Simulation summary

Formula  System  Functional  Remark  Result
Ti-site Ag at the (113) twin boundary in the C54 phase of TiSi₂  0.72 nm² of boundary area per solute atom, cell axes in order of increasing length a, b, c  GGA-PBEsol  not checked against measurements  segregation energy from a substitutional site in bulk TiSi2 (negative if bound) (most stable site) -1.52 eV
gaseous Al(MeCp)Me2  name: dimethyl(methylcyclopentadienyl)aluminium  G0W0@ωB97X-D3(BJ)//ωB97X-D3(BJ)  not checked against measurements  binding energy of occupied level 2 (counted from the highest, with levels of like energy grouped) 9.3 eV; binding energy of occupied level 3 (counted from the highest, with levels of like energy grouped) 10.0 eV; binding energy of occupied level 4 (counted from the highest, with levels of like energy grouped) 11.1 eV; binding energy of occupied level 5 (counted from the highest, with levels of like energy grouped) 12.7 eV; binding energy of occupied level 6 (counted from the highest, with levels of like energy grouped) 13.0 eV; binding energy of occupied level 7 (counted from the highest, with levels of like energy grouped) 13.1 eV
interstitial O near the interface of Al2O3 on cation-terminated In0.5Ga0.5As(001)  5.8 Å into the amorphous Al2O3 from interface 1, the upper cation-terminated (001) face of In0.5Ga0.5As against Al2O3, bonded to 2 Al + 1 O at charge 0, bonded to 3 Al at charge -2  r2SCAN meta-GGA  one site in one model; one charge is only metastable; includes a wider rearrangement of the stack; not converged with the cell's size; the same calculation in HSE06 missed its lab check  transition level above valence band of In0.5Ga0.5As (0/-2) -1.18 eV
grain-boundary diffusion of F in the bcc Mo Σ13 (431)[1̄11] symmetric tilt boundary  -  RPBE  the same calculation in r2SCAN missed its lab check  segregation energy from its most stable site in bulk Mo (negative if bound) -2.11 eV
beta-Ga₂O₃  magnesium substituting for gallium adjacent to iron substituting for gallium, charge +1, spin 3/2, on the Ga site with 6 O at a mean 2.00 Å and the Ga site with 6 O at a mean 2.00 Å, about C1 symmetry, nucleus: Fe with 6 O at 1.75 to 1.98 Å, part of the defect and with the most spin  HSE06 hybrid DFT  transition-metal guests' couplings missed their lab check; the ground state is unsure; the orbital term is left out, and may be large  principal ⁵⁷Fe hyperfine value (smallest in size) -13.6 MHz; principal ⁵⁷Fe hyperfine value (middle in size) -14.6 MHz; principal ⁵⁷Fe hyperfine value (largest in size) -15.3 MHz; core-polarization part of the isotropic ⁵⁷Fe hyperfine coupling -32.5 MHz
added Mo atom in a-CaMgSi₂O₆  total cell charge 0, mean over cells of the lowest-energy site  HSE06 on r2SCAN geometries  not checked against measurements; a learned potential made the glass  solution energy (against a free Mo atom) -1.74 eV
P21/c Hf₀.₅Zr₀.₅O₂ co-doped with 6.25% Sc on the cation sublattice and 3.12% Cl on the anion sublattice  no applied stress, one SQS realization with cell contents Hf₁₅Zr₁₅Sc₂O₆₂Cl₂  GGA-PBEsol  not checked against measurements  energy relative to the polar Pca21 phase -59.4 meV per formula unit
the reactant complex of the gas-phase insertion InCl3 + GeH2 → In(GeH2Cl)Cl2  singlet  ωB97X-D3(BJ)  -  entropy at 298 K and 1 bar relative to the separated reactants -141.9 J/(mol K); In-H distance (additional bond between the two reactants) 1.89 Å; In-H Mayer bond order (additional bond between the two reactants) 0.43; total Hirshfeld charge on the first reactant's atoms -0.07 e
C-doped Σ5 (210)[001] symmetric tilt grain boundary in bcc W  solute coverage of 1.11 nm⁻²  r2SCAN meta-GGA  this method missed its lab check  segregation energy from its most stable site in bulk W (negative if bound) (most stable site) -2.87 eV
one-layer CuGaP₂Se₆ sheet adopting the CuInP₂S₆ structure  row-alternating antipolar phase, in-plane cell taken from the polar form  GGA-PBEsol  not checked against measurements  energy relative to the polar form -43.9 meV per 10-atom cell
fluorinated monoclinic HfO₂(001) surface with 7.6 bridging F atoms per nm²  surface Hf atom (bonded to 4 O and 2 F, and to N of the adsorbate; 1.0 Å below the adsorbate-free surface's top heavy atom) beside intact adsorbed aniline, adsorbed at a surface density of 0.95 × 10¹⁴ per cm²  PBEsol ΔSCF on r2SCAN+rVV10 geometries  its lab check passed, but had no case like this; one of several forms of this termination; the surface is metastable, as it has a lower form; its calibration, in a metal, may not carry over; less sure for a transition metal in a compound  core-level Hf 4f7/2 binding energy (from the vacuum level of the adsorbate-free surface, calibrated to one measured line) 22.11 eV
ZnO  osmium substituting for zinc, N↑ − N↓ equivalent to 2 μB at q = +2 and 3 μB at q = +1, higher-lying local minimum at q = +2  DD-r2SCAN + one-dimensional multiphonon theory with HSE06 coupling  a lower electronic state was found; the spin is unsure; from an extrapolated curve; such values missed their lab check badly, and real capture can be far faster  direct multiphonon capture cross-section at 300 K (hole capture at charge +1) 2.9e-24 cm²